Calculated properties

Crystal, Space group, Theory, Bulk modulus K [GPa]
MgRh5Al6, Immm, r2SCAN, 177
Y2Pt3GaAl4, P-4m2, r2SCAN, 125
NaSrCrF6, P21/c, r2SCAN+U, 53
LaAg2Ga, Amm2, r2SCAN, 73
strontium pentafluoroaluminate (SrAlF5), P21/c, r2SCAN, 72
NiPtSi, P4/nmm, r2SCAN, 231
Ca2PtAg, P21/m, r2SCAN, 53
La2MgGa, Cmcm, r2SCAN, 48
BaYF5, P4/mmm, r2SCAN, 95
Ta4ZnC3, P63/mmc, r2SCAN, 244
La2MgZn4Al3, P-4m2, r2SCAN, 70
C7H6NNaO3S2, P212121, r2SCAN+rVV10, 14
SrY2TiN4, Cmcm, r2SCAN, 133
CrCuAl2, P4/mmm, r2SCAN, 106
nickel tantalate (NiTa2O6), Pbcn, r2SCAN+U, 172
Zr3Sn2S8, C2/m, r2SCAN+rVV10, 51